Simulation summary

ωB97M-V//PBE0-D3(BJ) gives gaseous Ru(PhEt)(dmbd) (PhEt: ethylbenzene, dmbd: 2,3-dimethylbutadiene) a ground-state spin multiplicity of 1. PBEsol + Landauer transport predicts that F at the Σ9 (221)[1-10] symmetric tilt grain boundary in fcc Cu (sitting substitutionally on Cu positions, solute excess counted as 2.61 solute atoms per nm²) (remark: the same calculation in r2SCAN missed its lab check on pure metals' clean boundaries) has a segregation-induced change in GB specific resistance of 0.254 fΩ m², a specific resistance of 0.500 fΩ m², a mean electron reflection probability of 36.3 % and a Landauer conductance per unit cross-sectional area of 0.7265 ×10¹⁵ S/m². ωB97M-V/SMD//B3LYP-D4 gives the third activated complex of the reaction in which an aqueous H2PO4⁻ ion breaks the titanium–oxygen bond of the TiO2 model compound Ti(OH)3-OTi(OH)3 (3 further explicit waters, etchant at 1 mol/L, a path on which the metal first binds the new group; at this point: 2 H transfers) a Wiberg bond order between the central Ti and the leaving O of 0.53, an IAO-derived charge of the titanium center of 1.48 e and an IAO charge q(O) of the leaving atom of -0.77 e. PBEsol on r2SCAN geometries predicts that vacancy-assisted Ni migration in trigonal Ta2N (ditantalum nitride) (P-31m, #162) (Ta-site substitutional–vacancy pair, vacancy also on the Ta site) (remark: not checked against measurements; activation energies built on it missed their lab check) has an in-plane migration barrier, (001) plane of 3.24 eV and an upper bound on the barrier to 3D long-range migration, E_m of 3.42 eV. HSE06 (partly with r2SCAN force constants) + T-matrix and Boltzmann transport gives a Sn-on-C substitution (SnC) in 4H-silicon carbide (P63mc, #186) (4H stacking, hexagonal C position, Q = +1, 1 unpaired electron per defect, N_def = 1·10²⁰ cm⁻³, RTA solution at 300 K without free-carrier scattering) (remark: the same calculation in r2SCAN missed its lab check on dopants that give free carriers; the defect's scattering is probably a little low; leaves out scattering by the defect's spin or reorientation; rough, as its electronic state depends on the k-points) a cut-off frequency below which phonon modes account for 50% of the lattice heat conduction of 2.4 THz and a cutoff phonon mean free path for 50% accumulation of κ_lat of 630 nm. r²SCAN predicts that hcp Ru (21-31) twin boundary, C segregant (solute concentration at the boundary of 1 atom/0.93 nm²) (remark: only its sign was checked against measurements; the host has moments that may be an artifact) has a free-surface minus interface segregation energy per solute atom (Rice-Wang, negative = embrittling), with the most stable site on either fracture surface of -0.55 eV and a work of separation with solute minus that without, per area (solute at the most stable site of either fracture surface) of -0.09 J m⁻². optB88-vdW on rev-vdW-DF2 geometries predicts that an ordered monolayer of the silanetriol C6H7F9O3Si (O-H* + R-Si(OH)3 → O-Si(OH)2R* + H2O, R = 1H,1H,2H,2H-perfluorohexyl) on α-quartz SiO2(0001) surface with a geminal silanol density of 9.7 nm⁻² (Γ = 2.44 molecules nm⁻², 1/cell) (remark: this kind of calculation missed its lab check; such changes were mostly too negative; the silanes aren't cross-linked) has a work function change upon coating (vacuum level shift, no band bending) of 1.00 eV. ωB97X-D3(BJ) gives gaseous CdH2 (name: cadmium dihydride) a harmonic vibrational frequency of mode 1 of 4 (ascending order) of 640 cm⁻¹, a harmonic vibrational frequency of mode 2 of 4 (ascending order) of 640 cm⁻¹, a harmonic vibrational frequency of mode 3 of 4 (ascending order) of 1828 cm⁻¹ and a harmonic vibrational frequency of mode 4 of 4 (ascending order) of 1857 cm⁻¹. HISS predicts that W on Ga's site in InGaZnO4 (P2/m) (with its cations ordered, net spin 0 μB at charge +3 and 1 μB at charge +2) (remark: such values missed their lab check) has a ΔE_rel at q = +3, initial geometry q = +2 of 1.17 eV, a Huang–Rhys factor S for relaxation in charge state +3 from the geometry of charge state +2 of 28, an effective mode energy in charge state +3, one-dimensional +3/+2 configuration coordinate of 37 meV, a ΔE_rel at q = +2, initial geometry q = +3 of 1.20 eV, a Huang–Rhys factor S for relaxation in charge state +2 from the geometry of charge state +3 of 30 and an effective mode energy in charge state +2, one-dimensional +3/+2 configuration coordinate of 36 meV. DD-r2SCAN gives a Pb-on-Si substitution (PbSi) in beta-silicon nitride (P63/m, #176) (spin-polarized, total moment 1 μB at charge state -1 and 0 μB at charge state -2) (remark: one charge is never the lowest (negative U); it has rearranged away from the named sites; such values missed their lab check) a vertical luminescence energy for conduction-band electron capture, initial defect charge -1 of 1.01 eV, a vertical optical transition energy for electron ionization at q = -2 of 5.11 eV, a vertical emission energy for radiative hole capture at charge state -2 of 1.84 eV and an E_abs for hole photoemission to the valence band from q = -1 (vertical) of 5.94 eV. PBEsol + transition-state theory with r2SCAN vibrations predicts that orthorhombic ScSi (scandium monosilicide) (Cmcm, #63) (exactly stoichiometric) (remark: the same calculation in r2SCAN missed its lab check on diffusion in compounds; a lower path may exist) has an Arrhenius activation energy of the b-axis net-transport diffusion coefficient (not the tracer one) of Sc at 300 °C of 5.08 eV, a log₁₀(D_b / cm² s⁻¹) for net Sc transport at 100 °C (non-tracer) of -68.0, a log₁₀(D_b / cm² s⁻¹) for net Sc transport at 300 °C (non-tracer) of -44.1 and a log₁₀(D_b / cm² s⁻¹) for net Sc transport at 400 °C (non-tracer) of -37.4. rev-vdW-DF2//r2SCAN+rVV10 predicts that SiHMe3 adsorbed on fluorinated monoclinic HfO2(001), with 7.6 bridging F per nm² (adsorbed without dissociation, 0.95/nm²) (remark: not checked against measurements; one of several forms of this termination; the surface is metastable, as it has a lower form) has an energy of adsorption, negative when adsorption is favorable of -0.74 eV.